First-principles data

When SrCaCdPb in No. 216 is calculated with r²SCAN, the density is 5.95 g/cm3, the crystal binding energy relative to isolated atoms is 2.52 eV atom⁻¹ and the DOS at EF is 0.12 per eV per atom. When UN in No. 166 is calculated with r²SCAN, the density is 14.14 g/cm3, the crystal binding energy relative to isolated atoms is 6.64 eV atom⁻¹ and the DOS at EF is 0.604 per eV per atom. When UN (Fm-3m) is measured, the cohesive energy is 1286 kJ/mol, or 6.664 eV per atom (heats of formation). When UN (phase not stated) is measured, the density is 14.3 g/cm³ (298 K, cubic).